DFT results

According to r2SCAN+rVV10, the reaction O-SiMe2(NMe2)* + O3 → O-SiMe2(NMeCH2-OOOH)* (oxidant's insertion; following O-H* + SiMe2(NMe2)2 → O-SiMe2(NMe2)* + HNMe2; the grafted Si is bonded to one O of the surface) on α-cristobalite SiO2(101) with 4.9 single silanols per nm² (1.63 nm² cell) has a length of the newly formed C-O bond in the product of 1.50 angstrom and a length of the newly formed H-O bond in the product of 0.97 angstrom. At the r2SCAN+rVV10 level, the reaction O-Zr(NMe2)3* + O3 → O-Zr(NMe2)2(NMeCH2-OOOH)* (oxidant's insertion; following O-H* + Zr(NMe2)4 → O-Zr(NMe2)3* + HNMe2; the grafted Zr is bonded to two O of the surface) on hydroxylated monoclinic ZrO<sub>2</sub>(-111) with 4.5 bridging OH/nm² (1.33 nm² supercell) shows a length of the newly formed C-O bond in the product of 1.47 angstrom and a length of the newly formed H-O bond in the product of 0.97 angstrom. According to r2SCAN+rVV10, the reaction benzaldehyde → benzaldehyde* (bound by its C and its O) on a-Al<sub>2</sub>O<sub>3</sub> with an OH site density of 7.2 sites/nm² (surface cell area 1.11 nm²) (remark: one patch of a glass that a learned potential made; the product is barely a minimum; the slab has a lower form) has a C–O bond length of the newly formed bond in the product of 1.53 angstrom and an O–Al bond length of the newly formed bond in the product of 1.78 angstrom.